DFT results

Calculations on Sn3Ge6Si [R3m] (+1% biaxial strain in the (0001) plane, other dimensions held) with GFN1-xTB (tight binding) yield an energy relative to the unstrained cell of 2.404 meV/atom and a mean in-plane stress, positive in tension of 1.416 GPa. With PET-OMAD-S+D3(BJ) (machine-learned potential), we obtain for kesterite Cu$_2$ZnSnS$_4$ (uniaxially strained by +4.5% along [100], zero transverse strain) an energy relative to the unstrained cell of 11.77 meV/atom and a uniaxial stress, positive in tension of 4.372 GPa. With PBEsol, we obtain for fluorite-type SrF$_2$ (under biaxial strain of +0.5% in the (110) plane) an energy relative to the unstrained cell of 0.305 meV/atom and a mean in-plane stress, positive in tension of 0.612 GPa. Calculations on W4MoN5 [Amm2] (-1% uniaxial strain along [010]) with CHGNet 0.3.0 (machine-learned potential) yield an energy relative to the unstrained cell of 0.635 meV/atom and a uniaxial stress, positive in tension of -2.024 GPa.